Formula  Space group  Functional  Remark  Result  experiment
h-BN-type ZnO  -  DFT (r2SCAN)  -  n-type DOS effective mass 0.22 m_e; conduction band effective density of states Nc at 300 K 2.5e+18 per cm³; E_CB2 − E_CB1 4.09 eV; mh* 1.1 m_e; mh* (DOS) 6.2 m_e; effective density of states in the valence band at 300 K 3.8e+20 per cm³  ZnO (wurtzite, P63mc): hole mass 0.59 m_e
C16H18  C2/c  r2SCAN+rVV10  -  Bader volume averaged over C sites 9.1 Å³; Bader volume averaged over H sites 6.8 Å³  -
Al3 Ca2 Pt4 Sn1  P-4m2  DFT (r2SCAN)  -  plasma energy 4.64 eV; root mean square (RMS) electron velocity on the Fermi surface 6.08 ×10⁵ m/s; figure of merit ρ0λ 14.8 ×10⁻¹⁶ Ω m²; ħω_p,min 3.26 eV; largest principal plasma frequency 5.19 eV; resistivity × MFP along the best axis 11.8 ×10⁻¹⁶ Ω m²  -
Ge1 Mn6 V1  P4/mmm  DFT (r2SCAN)  -  450 nm reflectance 44 %; 550 nm reflectance 43 %; 633 nm reflectance 48 %; 650 nm reflectance 48 %  -
Bi4 Li1 Nb3 Rh4  I-42m  hybrid DFT (HSE06)  -  calculated Eg (direct) 1.48 eV; calculated band-gap energy (incl. SOC) 0.90 eV; calculated spin-orbit-corrected direct band-gap energy 1.40 eV  -
Cu1 Ni1 Ti2  Pmm2  DFT (r2SCAN)  -  dNN(Ti–Cu) 2.56 Å; dNN(Ti–Ni) 2.56 Å  -
Ba2Hg3Sn  Cm  DFT (r2SCAN)  -  electronic density of states N(EF) with SO coupling 0.43 per eV per atom  -
Hf6 Ir1 Sn2  P-62m  DFT (r2SCAN)  -  average QTAIM charge of Hf 1.03 e; average QTAIM charge of Ir -2.80 e; average QTAIM charge of Sn -1.69 e  -
As1 Cd2 I3 Zn1  Pm  r2SCAN+rVV10  -  ΔEf -0.49 eV/atom  -
Ca3 Sn2  P4/mbm  DFT (r2SCAN)  -  Bader volume averaged over Ca sites 18.1 Å³; Bader volume averaged over Sn sites 51.6 Å³  -
Ba2Au2Al6Ge3  I4mm  DFT (r2SCAN)  -  450 nm reflectance 51 %; 550 nm reflectance 51 %; 633 nm reflectance 45 %; 650 nm reflectance 44 %  -
F6 Fe1 Ga1 In1  C2  r2SCAN+U  -  electron band mass 0.52 m_e  -
Pd12 Sb1 Sc3  P4/mmm  DFT (r2SCAN)  -  perceptual lightness L* 80; a* value -2; color parameter b* -6; C*ab 6  -
Mg3Cr2Si3O12  Ia-3d  hybrid DFT (HSE06)  -  calculated Eg (direct) 5.59 eV  -
HfCo2B2  I4/mmm  DFT (r2SCAN)  -  plasma energy 5.91 eV; root mean square (RMS) electron velocity on the Fermi surface 6.47 ×10⁵ m/s; figure of merit ρ0λ 9.38 ×10⁻¹⁶ Ω m²; ħω_p,min 4.84 eV; largest principal plasma frequency 7.61 eV; resistivity × MFP along the best axis 6.16 ×10⁻¹⁶ Ω m²  -
α-NaFeO2  -  hybrid DFT (HSE06)  -  calculated Eg 2.89 eV  -
CaMg6MnO8  P4/mmm  r2SCAN+U shifted to the HSE06 gap  -  E_onset (direct absorption, α = 1/μm) 4.61 eV; calculated E_onset − Eg 1.55 eV; E_onset (direct absorption, α = 10/μm) 6.11 eV; absorption coefficient at 589 nm from direct transitions 0.00 per μm; theoretical maximum power conversion efficiency of a 0.5 μm thick solar cell from direct absorption 0.1 %  -
Cu1 Er2 K1 S4  Cmcm  DFT (r2SCAN)  4f levels left out  calculated Eg 1.22 eV  -
Cl6 Cu1 Sc1 Tl1  C2  hybrid DFT (HSE06)  -  size of the largest magnetic moment inside any copper atomic sphere 0.66 μ_B  -
C7H6ClNO3S  P21/c  r2SCAN with spin–orbit coupling  -  hole-band spin splitting 0.00 meV; spin-splitting parameter α of the valence band 0.00 eV Å; spin-orbit-induced spin splitting in the conduction band 0.00 meV; spin-splitting coefficient α for conduction electrons 0.00 eV Å  -
Mo1 Pt3 Rh1  Cm  DFT (r2SCAN)  -  Mo 4d electron count per atom (filled states) 5.1; mean energy of the filled molybdenum 4d states measured from the Fermi level -3.57 eV; Rh 4d electron count per atom (filled states) 8.2; mean energy of the filled rhodium 4d states measured from the Fermi level -3.07 eV; Pt 5d electron count per atom (filled states) 8.9; mean energy of the filled platinum 5d states measured from the Fermi level -4.01 eV  -
Ag1 H3 K1 Rb1  P21/m  hybrid DFT (HSE06)  -  calculated Eg 3.22 eV  -
K4PaNp3O12  C2/m  r2SCAN shifted to the HSE06 gap  -  n (E ∥ b, λ = 589 nm) 2.01; n(589 nm) nearly ⊥ bc 2.02; refractive index at 589 nm at 3° to the c axis 2.12  -
Cs2LaBiS4  P2/m  r2SCAN+rVV10  -  dNN(Bi–S) 2.86 Å; dNN(La–S) 2.90 Å; dNN(Cs–S) 3.47 Å  -